1T-VTe2 (P-3m1): calculated and measured properties

### Lattice constant c
| source | value | notes |
|---|---|---|
| PBEsol | 6.471 Å | calculated |
| r²SCAN+D3(BJ) | 6.49 Å | calculated |
| PBE+D3(BJ) | 6.349 Å | calculated |
| rev-vdW-DF2 | 6.55 Å | calculated |
| measured | 6.405 Å | CdI2 type |

### Lattice constant a
| source | value | notes |
|---|---|---|
| PBEsol | 3.557 Å | calculated |
| PBE+D3(BJ) | 3.574 Å | calculated |
| r²SCAN+D3(BJ) | 3.698 Å | calculated |
| rev-vdW-DF2 | 3.617 Å | calculated |
| measured | 3.689 Å | CdI2 type |